gallium antimonide-I by DFT-PBEsol -> empirically predicted hardness H$_{V}$ 4.649 GPa, longitudinal sound speed in the polycrystalline material 4.084 km/s, polycrystalline transverse sound velocity 2.351 km/s, Debye temperature derived from elastic moduli 254.3 K; vs expt.: Knoop hardness = 450 kgf/mm² (25 g load, orientation-dependent), longitudinal speed of sound = 4.26 km/s (298 K), transverse speed of sound = 2.52 km/s, Debye temperature = 265 K (bulk value)